DFT results

Within DFT-HSE06, HfPS (Immm, No. 71) is found to have a crystallographic density Dx of 7.60 g/cm3 and an energy relative to competing phases of -10 meV atom⁻¹.
Within the RPA on the spins' coupling (on r²SCAN+U's orbitals), MgV₃O₇ (Pnma, No. 62) (remark: too small to rank the orders) is found to have a RPA ferromagnetic stabilization energy of -3 meV per magnetic atom.
Within the RPA on formation and cohesion (on r²SCAN's orbitals), Li₂CaSiSe₄ (I4̄2m, No. 121) is found to have an E_coh (RPA) of 3.63 eV/atom and a formation energy from exact exchange plus RPA correlation (EXX+RPA) of -1.33 eV/atom.
Y₄ZnSe₃ (I4/mmm, No. 139) was studied in DFT-r2SCAN, where its crystallographic density Dx equals 5.63 g/cm3, its energy relative to competing phases equals 13 meV atom⁻¹, its cohesive energy of the solid equals 4.83 eV/atom and its density of states at the Fermi energy equals 0.34 per eV per atom.
Within DFT-r2SCAN, a (101̄0) slab of Hf₆RuSb₂ (P6̄2m, No. 189) is found to have a surface formation energy of 1.6 J m-2.
Within DFT-r2SCAN, Ag2Se (Pnma) is found to have a bulk elastic modulus of 63 GPa.
monoclinic sodium yttrium chloride was studied in r²SCAN+rVV10, where its crystallographic density Dx equals 2.53 g/cm3, its energy relative to competing phases equals 5 meV atom⁻¹ and its cohesive energy of the solid equals 3.93 eV/atom.
Within DFT-HSE06, MnSb2F12 (P-1) is found to have a calculated E_gap of 4.3 eV.